Computed values

We ran r2SCAN with HSE06 band edges on C on P's site in YZnPO in R-3m (in the growth that favours it most) and found that its formation energy with the Fermi level at midgap is 1.42 eV.
We ran r2SCAN with HSE06 band edges on a Hf_i center in HfZrO4 in P-4m2 (growth conditions giving the lowest defect formation energy) (remark: further charges may be stable) and found that its formation energy with the Fermi level at midgap is 0.02 eV.
When a V_K center in trigonal K2GeF6 (growth conditions giving the lowest defect formation energy) is calculated with r2SCAN with HSE06 band edges (remark: further charges may be stable), the formation energy with the Fermi level at midgap is -0.97 eV.
When a K_i center in K8At5Br3 in R-3m (growth conditions giving the lowest defect formation energy) is calculated with r2SCAN+rVV10 with HSE06 band edges (remark: further charges may be stable), the formation energy with the Fermi level at midgap is -0.15 eV.
We ran r2SCAN with HSE06 band edges on a Cr_Mg center in brannerite-type MgV2O6 (growth conditions giving the lowest defect formation energy) (remark: further charges may be stable) and found that its formation energy with the Fermi level at midgap is 0.07 eV.
When a La_Sr center in Sr2TbAlSe5 in Cmc2_1 (4a site, fractional coordinates 0, 0.12, 0, growth limit where the defect forms most readily) is calculated with r2SCAN+rVV10 with HSE06 band edges (remark: further charges may be stable), the formation energy with the Fermi level at midgap is -0.50 eV.
We ran r2SCAN+rVV10 with HSE06 band edges on a V_S center in Bi3GaS6 in Cmc2_1 (8b (0.16 0.03 0.29), allowed μ_i giving the lowest defect E_form) (remark: further charges may be stable) and found that its formation energy with the Fermi level at midgap is 0.18 eV.
When a S_i center in MgS in R3m (growth conditions giving the lowest defect formation energy) is calculated with r2SCAN with HSE06 band edges, the formation energy with the Fermi level at midgap is 1.46 eV.
We ran r2SCAN with HSE06 band edges on a H_i center in Li6NBr3 in Ibca (growth conditions giving the lowest defect formation energy) and found that its formation energy with the Fermi level at midgap is -0.09 eV.
We ran r2SCAN with HSE06 band edges on an As_Ga center in GaAl2As3 in Cc (growth conditions giving the lowest defect formation energy) and found that its formation energy with the Fermi level at midgap is 1.66 eV.
When Ho on Cs's site in Cs2I4O11 in P21/c (site 4e at 0.37 0.25 0.43, in equilibrium with the phases into which the crystal would decompose) is calculated with r2SCAN with HSE06 band edges (remark: further charges may be stable), the formation energy with the Fermi level at midgap is 4.23 eV.
When a N_O center in S2I2O11 in P2_1/c (4e site (0.25, 0.22, 0.81), in equilibrium with the decomposition products of the host) is calculated with r2SCAN+rVV10 with HSE06 band edges, the formation energy with the Fermi level at midgap is 4.53 eV.